Computed values

With r2SCAN, we obtain for a barium-on-strontium substitution in SrRh2B2 in Fddd (1-in-8 replacement) a substitution energy of 0.66 eV.